BeAl₂S₄ (Fd3̄m) | r2SCAN | V/N: 16.4 Å³ per atom